Computed values

PBE0-1/3 gives Mg5HgO6 (P-6m2) a calculated band gap of 2.43 eV.